* Al replacing Si near the interface between nitrided SiO$_{2}$ and the 4H-SiC(11$\bar{2}$0) substrate, 2.1 Å into the 4H-SiC from interface 1: HISS (remark: one site in one model; the same calculation in HSE06 missed its lab check) transition level above valence band of 4H-SiC (0/-1) 0.47 eV